DFT results

We ran HSE06 hybrid DFT on Ba2TeSe2 (I4/mmm) and found that its calculated direct band gap is 2.36 eV.

We ran r²SCAN+U on BaMn2O4 (P21/m) and found that its calculated direct band gap is 1.67 eV.

When KTcO4 (P21/c) is calculated with HSE06 hybrid DFT, the calculated direct band gap is 4.99 eV.

When Al2 Ca1 S2 Se2 (Cccm) is calculated with HSE06 hybrid DFT, the calculated direct band gap is 4.44 eV.

We ran HSE06 hybrid DFT on zinc-blende GeSi (F-43m) and found that its calculated direct band gap is 2.62 eV.

When Mg1 O3 Se1 (Pnma) is calculated with HSE06 hybrid DFT, the calculated direct band gap is 5.93 eV.

When In1 Sb1 Te3 (R3m) is calculated with HSE06 hybrid DFT, the calculated direct band gap is 0.87 eV.

When As3 Te6 Y1 (P2₁/m) is calculated with HSE06 hybrid DFT, the calculated direct band gap is 0.60 eV.